DFT results

We ran ωB97X-D3(BJ) on the vapor-phase ligand metathesis of TaI5 with AlH3 giving TaHI4 and AlH2I and found that its transition-state entropy at 298 K and 1 bar (relative to the separated reactants, singlet path, step 2 of 2) is -153.8 J/(mol K) and its zero-point contribution to the transition-state enthalpy (relative to the separated reactants, singlet path, step 2 of 2) is 12.1 kJ/mol.
We ran ωB97X-D3(BJ) on the gas-phase reaction RuCp2 + SiF(OSiH3)3 → RuCpF + Si(OSiH3)3(cyclo[CHCHCHCHCH]) (second reactant: a molecular model of a fluoride; surface modeled: silica) and found that its transition-state entropy at 298 K and 1 bar (relative to the separated reactants, singlet path, step 2 of 2) is -210.8 J/(mol K) and its zero-point contribution to the transition-state enthalpy (relative to the separated reactants, singlet path, step 2 of 2) is 3.1 kJ/mol.
When the vapor-phase ligand metathesis of HfF4 with SiH2Cl2 giving HfHF3 and SiHCl2F is calculated with ωB97X-D3(BJ), the transition-state entropy at 298 K and 1 bar (relative to the separated reactants, singlet path, step 2 of 2) is -162.0 J/(mol K) and the zero-point contribution to the transition-state enthalpy (relative to the separated reactants, singlet path, step 2 of 2) is 1.6 kJ/mol.
When the gas-phase ligand exchange Ti(N(CH3)2)3Cp + AlH3 → TiH(N(CH3)2)2Cp + AlH2(N(CH3)2) is calculated with ωB97X-D3(BJ), the transition-state entropy at 298 K and 1 bar (relative to the separated reactants, singlet path) is -189.0 J/(mol K) and the zero-point contribution to the transition-state enthalpy (relative to the separated reactants, singlet path) is 17.6 kJ/mol.